Calculated properties

Calculations on the complex formed by a Fe-for-Ga substitution and a B-for-Ga substitution in wurtzite GaN in P6<sub>3</sub>mc, no. 186 (charge 0, spin 5/2, about C1 symmetry, nucleus: Ga with 4 N at 1.94 to 1.95 Å, 3.22 Å from the atom with the most spin) with HSE (remark: the sign means little, as η is near 1) yield a nuclear quadrupole coupling constant (NQCC) of gallium-69 of -1.66 MHz and an asymmetry of the EFG tensor of 0.98.
With PBEsol on HSE06 geometries, we obtain for In on Ga's site next to interstitial O in β-Ga2O3 in C2/m (charge -1, spin 1/2, on the Ga site with 6 O at a mean 2.00 Å, about C1 symmetry, nucleus: Ga with 6 O at 1.85 to 2.10 Å, 3.36 Å from the atom with the most spin) (remark: this charge is never the stable one) a nuclear quadrupole coupling constant (NQCC) of gallium-69 of -24.2 MHz and a spin density integrated over the atom's Voronoi cell of -0.001 electrons.